Calculated properties

crystal  symmetry  case  theory  remark  result
TiSi2  Fddd  Y migration by the vacancy mechanism, on Ti's site, paired with a vacancy of Ti, axes a < b < c  r²SCAN  this method missed its lab check; an upper bound  extrinsic diffusion activation energy (fixed vacancy concentration) 3.35 eV
elementary step SiH3CH3* → CH3* + SiH3* over the Si termination of NbSi2(10-12) in the presence of preadsorbed bromine (6.5 atoms/nm²)  -  1.53 nm² cell  optB88-vdW//rev-vdW-DF2  the same calculation in rev-vdW-DF2 missed its lab check on clean surfaces' barriers; the surface itself rearranges; the layer rearranges into a higher form than its reference, and a lower one may exist  E_TS − E(separately adsorbed products) 1.58 eV; apparent activation energy relative to the gas-phase reactant 1.53 eV